Within DFT-r2SCAN, Ga2O3 in R-3c (corundum-type structure, in shear on (0001) along [1-100], other stresses relaxed) is found to have a strain energy (at 1.4% shear strain) of 0.5 meV/atom, a strain energy (at 3.5% shear strain) of 3.1 meV/atom, a strain energy (at 7% shear strain) of 12.0 meV/atom, a strain energy (at 10.5% shear strain) of 25.7 meV/atom, a strain energy (at 14% shear strain) of 43.0 meV/atom and a strain energy (at 14.9% shear strain) of 47.4 meV/atom.

Within DFT-r2SCAN, TaAl3 in I4/mmm (D022 structure, in compression along [100], other stresses relaxed) is found to have a strain energy (at 0.8% compressive strain) of 0.7 meV/atom, a strain energy (at 2% compressive strain) of 4.5 meV/atom, a strain energy (at 4% compressive strain) of 18.1 meV/atom, a strain energy (at 6% compressive strain) of 41.2 meV/atom, a strain energy (at 8% compressive strain) of 73.3 meV/atom and a strain energy (at 10% compressive strain) of 113.3 meV/atom.